Simulation summary

Sn2PbCaO6 [P4/mmm], 10 GPa by DFT (PBEsol) → change in volume -5.266 %
WSbI [P-6m2], 1.5 GPa by rev-vdW-DF2 → change in volume -2.788 %
Al4CuRh [P4/mmm], 5 GPa by DFT (r2SCAN) → change in volume -4.032 %
Cu3SbSe4 [R3m], 1.5 GPa by DFT (PBE) → change in volume -2.489 %
Cd4CuAs3 [P-6m2], 6 GPa by DFT (PBEsol) → change in volume -9.603 %
ordered ZnSe0.5Te0.5 [P3m1], 2 GPa by DFT (PBEsol) → change in volume -3.252 %
LuNbO4 (lutetium niobate) [P-4m2], 4 GPa by DFT (r2SCAN) → change in volume -2.035 %
CsLiClBr [R3m], at 1.5 GPa by DFT (PBE) → change in volume -7.812 %
Cs2CdSeSO6 [R3m], at 3 GPa by DFT (r2SCAN) → change in volume -6.082 %
SnCdO2 [P4mm], 1 GPa by r2SCAN+D3(BJ) → change in volume -2.702 %
CuGeO2 [P4/nmm], 5 GPa by DFT (PBE) → change in volume -5.925 %
Sn2Cu3Ni3 [R3m], 1.5 GPa by DFT (r2SCAN) → change in volume -0.942 %
ordered PbGe0.5Sn0.5 [P3m1], 2 GPa by DFT (r2SCAN) → change in volume -4.690 %
Na2K2OI2 [I4/mmm], 2 GPa by DFT (PBEsol) → change in volume -8.784 %
CaAl2HfO6 [R32], at 2.5 GPa by DFT (r2SCAN) → change in volume -1.219 %
Nb5CN4 [R-3m], at 10 GPa by DFT (r2SCAN) → change in volume -2.969 %
ordered Hf0.4Zr0.6O2 [R-3m], 10 GPa by DFT (PBE) → change in volume -3.737 %
AlBP2 [P-3m1], 2 GPa by PBE+D3(BJ) → change in volume -7.262 %
Ca2ZrSnO6 [P4/mmm], at 7.5 GPa by DFT (PBE) → change in volume -4.344 %
MgTiO3 [R-3c], at 3 GPa by DFT (PBEsol) → change in volume -1.458 %
ordered InTe0.5S0.5 [R-3m], 2 GPa by DFT (PBEsol) → change in volume -3.194 %
ordered FeS0.5Se0.5 [P-6m2], 4 GPa by DFT (PBEsol) → change in volume -2.069 %
Sr2TiPbO6 [P4/mmm], at 3 GPa by DFT (PBE) → change in volume -2.115 %
WNbO5 [I4mm], 6 GPa by DFT (PBEsol) → change in volume -4.159 %